DFT results

Task: estimate the PBE result for BaSrMn2O6 (P-6m2, #187) (spins alternating (0001) planes).
Answer: total magnetic moment per atom 0.0 μB/atom

Q: What does LDA give for CoCl2 (P-3m1)?
A: The total magnetic moment per atom is 1.0 μB/atom.

Q: What does LAK give for spinel MnGa2O4?
A: The total magnetic moment per atom is 0.0 μB/atom.

Task: estimate the PBEsol result for VNbO4 (Cmmm) (on the lattice of TaNbO4).
Answer: total magnetic moment per atom 0.3 μB/atom

Task: estimate the PBE+D3(BJ) result for HfZrVTe6 (P3m1, #156).
Answer: total magnetic moment per atom 0.1 μB/atom

Q: What does HSE06 give for Sr2FeNbO6 (P4/mmm, #123)?
A: The total magnetic moment per atom is 0.5 μB/atom.

Task: estimate the r²SCAN result for SrCuVF7 (C2, #5).
Answer: total magnetic moment per atom 0.1 μB/atom

Task: estimate the PBE result for MnTe (P6_3/mmc, #194) (+4.5% shear strain between [11-20] and [0001]).
Answer: total magnetic moment per atom 0.0 μB/atom

Q: What does r²SCAN give for Ba3ScCoO6 (R-3c, #167)?
A: The total magnetic moment per atom is 0.0 μB/atom.

Task: estimate the PBE result for Ta3Fe3S8 (R-3m, #166).
Answer: total magnetic moment per atom 0.6 μB/atom

In experiments on Ni (bcc, Im-3m), the saturation moment per atom is 0.52 μB (film, grown on GaAs(100), thickness up to 3.5 nm).
Task: estimate the WC result for Ni (Im-3m).
Answer: total magnetic moment per atom 0.6 μB/atom

Q: What does r²SCAN give for Fe3PbSeO8 (Fdd2, #43)?
A: The total magnetic moment per atom is 0.3 μB/atom.

Task: estimate the PBE result for Mg3CuO4 (C2/m, #12).
Answer: total magnetic moment per atom 0.1 μB/atom

Task: estimate the MS2 result for a nanosheet of CrPSe4 (+6% biaxial strain in its plane).
Answer: total magnetic moment per atom 0.5 μB/atom

Task: estimate the PBE+U result for Hg4InFeO7 (P6_3/mmc, #194).
Answer: total magnetic moment per atom 0.4 μB/atom

Task: estimate the WC result for C15 ZrCo2.
Answer: total magnetic moment per atom 0.0 μB/atom

Q: What does r²SCAN+rVV10 give for a nanosheet of ordered CrI0.5Br2.5 (+1% biaxial strain in its plane)?
A: The total magnetic moment per atom is 0.8 μB/atom.

Task: estimate the PBE result for Hf9Re3MnP (P63/mmc).
Answer: total magnetic moment per atom 0.1 μB/atom

Task: estimate the rVV10 result for Ge2V2Te5 (P-3m1, #164) (-1.5% biaxial strain in the (0001) plane, other dimensions held).
Answer: total magnetic moment per atom 0.5 μB/atom

Experiment gives unstrained Fe0.5Ni0.5 (alloy, Fm-3m) a saturation moment per atom of 1.56 μB (single crystal, 300 K, disordered, volume magnetization).
Task: estimate the PBE result for NiFe (C2/m, #12) (+1.5% biaxial strain in the (100) plane, other dimensions held).
Answer: total magnetic moment per atom 1.7 μB/atom

Q: What does LDA give for FeNiCdPb (P4mm)?
A: The total magnetic moment per atom is 0.7 μB/atom.

Q: What does PBE+D3(BJ) give for ScVF6 (P-31m, #162)?
A: The total magnetic moment per atom is 0.2 μB/atom.

Task: estimate the PBE+U result for Sr5NiV4O14 (P1, #1).
Answer: total magnetic moment per atom 0.2 μB/atom

Q: What does LDA give for FeZn13 (C2/m)?
A: The total magnetic moment per atom is 0.0 μB/atom.